First-principles data

| compound | symmetry | theory | calculated band gap [eV] | experiment |
|---|---|---|---|---|
| Sr2MnO3I | P4/nmm | r2SCAN+rVV10 | 0.00 | - |
| Zn₂Ge₂As₃P | C2, monoclinic | HSE06 | 1.35 | - |
| AgZnAlTe₃ | Cm, monoclinic | HSE06 with spin-orbit coupling | 1.47 | - |
| AlCr2VO6 | R3 | r2SCAN | 0.91 | - |
| Cu3SbS4 | Pmn21 | HSE06 | 0.48 | Cu3SbS4 (famatinite, I-42m): band gap 0.74 eV (298 K) |
| Sr₇Ru₁₂O₃₆(O₂)₂ | P1̄, triclinic | HSE06 | 1.46 | - |
| Be₂GeSiN₄ | Pc, monoclinic | G0W0 with spin-orbit coupling | 6.72 | - |
| YbAl₂O₄ | P2₁, monoclinic | HSE06 | 1.67 | - |